We ran r2SCAN+SOC on the (100) surface plane of LaSH (P4/nmm) (8.1 Å thick film) and found that its electron affinity is 2.68 eV. When the (10-10) surface plane of B6N3As2P (P31m) (13.4 Å thick film) is calculated with DFT-PBEsol, the ionization energy is 4.28 eV. We ran DFT-PBEsol on the (001) surface of ZrOS (P213) (8.5 Å film) and found that its ionization energy is 4.87 eV. When SnGeSe2 (P21/m) is calculated with SCAN, the mean electron mass is 0.22 m_e.